According to HSE06, indium substituting for hafnium paired with sulfur substituting for oxygen in monoclinic hafnia (space group P21/c, monoclinic) (remark: In_Hf–S_O(+7) may not be converged; a level of In_Hf–S_O may be missing) has a metastable (7+/6+) thermodynamic transition level above the valence band edge of 1.28 eV and a metastable (7+/6+) thermodynamic transition level below the conduction band edge of 4.41 eV.